Computed values

1. TiMoPd₆ in Pmm2: r2SCAN density ρ 10.96 g/cm³, ΔE vs. competing phases 43 meV per atom, E_coh 4.70 eV per atom, DOS(EF) 0.67 per eV per atom
2. Cu4TiS4 in I-42m, neutral Cu vacancy, Cu-rich: r2SCAN formation enthalpy 0.68 eV
3. SiAsTe₃ in R3̄: DD-RSH-CAM with spin-orbit coupling calculated Eg^dir − Eg (DD-RSH-CAM) 0.06 eV
4. ScNiB3 in Cmcm: r2SCAN calculated band-gap energy 0.00 eV
5. YTiSi in P4/nmm: r2SCAN+rVV10 shear modulus 61 GPa, Young's modulus 151 GPa
6. TiGe₅₃ in F4̄3m: r2SCAN cell volume per atom 23.0 Å^3/atom
7. SnGe₂O₆ in C2/c: r2SCAN, of the electrons alone, at long wavelengths refractive index 1.813, birefringence δ 0.008
8. AgCdVO₄ in Pnma: HSE06 calculated minimum direct energy gap 3.63 eV